compound	symmetry	case	method	remark	result
C18H14O2Se2	P-1	-	HSE06+D3	-	calculated band gap 1.4 eV
HfSi2O6	C222	at 5 GPa	PET-OMat-S (machine-learned potential)	-	volume 16 Å³ per atom
Nb2TaSiGe5	C2	-	r2SCAN	-	density of states within about 0.2 eV of the Fermi level 0.356 states/eV per atom
TaLu2YO7	Cmcm	-	HSE06	-	calculated band gap 5.1 eV
Ta2Mo5	C2/m	-	r2SCAN	-	volume 16 Å³ per atom
SnPb5S5Se	P3m1	-	MACE-MPA-0 (machine-learned potential)	without LO-TO splitting	highest zone-center phonon 253 cm⁻¹
AlAu5	P4/mmm	-	MS-B86bl	-	calculated band gap 0.0 eV
CuAg7	Fmmm	-	HSE06	-	calculated band gap 0.0 eV
Y2ZnGeN4	I-42m	-	r2SCANh	-	volume 15 Å³ per atom
Au2Ag2Pt	Cm	-	LDA	-	density of states within about 0.2 eV of the Fermi level 0.319 states/eV per atom
CaAlNO	Pca21	-	PBEsol	-	electron effective mass 0.36 electron masses
TiGa7	Fm-3m	-	HSE06	-	volume 17 Å³ per atom